Simulation summary

Tl3InTiGeO10 (space group P21/m, monoclinic) / HSE06 / heat of formation: -1.39 eV/atom
NaNiSi2O6 (space group C2/c, monoclinic) / r2SCAN (remark: the magnetic order is undecided) / magnetic moment: 0.10 μB/atom
AgAuSe (space group C2/m, monoclinic) / r2SCANh / magnetic moment: 0.00 μB/atom
Sr3TiO5 (space group P4/ncc) / r2SCAN / G: 38 GPa / modulus of elasticity: 89 GPa
CsKMo3O10 (space group Pnma, orthorhombic) / r2SCAN+U+rVV10 / magnetic moment: 0.00 μB/atom
Ca2CdAs2 (space group Cmc21, orthorhombic), neutral vacant Cd site / r2SCAN / total magnetic moment difference (cell with one vacancy minus perfect cell): 0.00 μ_B
Dy4TeSe5 (space group Fdd2) / r2SCAN+rVV10 (remark: 4f moments left out) / magnetic moment: 0.00 μB/atom
GaAsO3 (space group P-1, triclinic) / r2SCAN+rVV10 / heat of formation: -1.65 eV/atom